DFT results

evGW0@r²SCAN predicts that Ca2AgO6I [No. 146] (+3% strain applied along the [1-100] axis) has a calculated smallest direct gap of 3.833 eV.

HSE predicts that tetragonal perovskite BaPbO3 (+2% equibiaxial strain in (100)) has a calculated smallest direct gap of 0.440 eV.

PBEsol+U gives PbCdZn6Se8 [No. 111] a calculated smallest direct gap of 1.284 eV.

DSH predicts that Al2GaB2P5 [No. 8] (+3% strain applied along the [010] axis) has a calculated smallest direct gap of 1.511 eV.

GGA-PBEsol gives CaHgI2 [No. 166] (+1.5% equibiaxial strain in (11-20)) a calculated smallest direct gap of 3.182 eV.

M06-SX gives ordered Mg0.5Cd0.25Zn0.25O [No. 115] (+1% strain applied along the [001] axis) a calculated smallest direct gap of 3.172 eV.

DD-PBE0 predicts that Li4Br2IClF4 [No. 38] has a calculated smallest direct gap of 3.785 eV.

GW (G0W0@r²SCAN) predicts that ZrTi2Ni3Si3 [No. 156] (+3% equibiaxial strain in (0001)) has a calculated smallest direct gap of 1.471 eV.

HISS+SOC gives NaBiHf2O6 [No. 44] a calculated smallest direct gap of 4.752 eV, a hole mass (harmonic mean over directions) of 1.503 m_e, a shear modulus (Hill average) of 86.89 GPa, a Young's modulus (Hill average) of 214.8 GPa, a Poisson's ratio (Hill average) of 0.236 and a longitudinal speed of sound in a polycrystal of 5.393 km/s.

CAM-B3LYP gives MgAg2ZrSe4 [No. 121] a calculated smallest direct gap of 5.336 eV.

HSE predicts that YMoN3 [Ama2] (+1.5% biaxial strain in the (010) plane) has a calculated smallest direct gap of 2.180 eV.

HSE predicts that MgAl2GeN4 [No. 121] (ε_biax = +3% in the (100) plane, all other strains zero) has a calculated smallest direct gap of 4.125 eV.

Experiment gives unstrained ZnO (hexagonal, P63mc) a band gap of 3.3 eV. HSE gives B4 ZnO (-0.75% equibiaxial strain in (10-10)) a calculated smallest direct gap of 2.515 eV.

DD-r²SCANH predicts that ordered Mg0.25Cd0.25Zn0.5S [No. 38] has a calculated smallest direct gap of 3.698 eV.

TASK gives ordered MgSe0.25Te0.75 [No. 160] (-1.6% equibiaxial strain in (0001)) a calculated smallest direct gap of 4.089 eV.

BEEF-vdW gives CaCd2Sb2 [No. 164] (under an applied pressure of 2 GPa) a calculated smallest direct gap of 0.353 eV.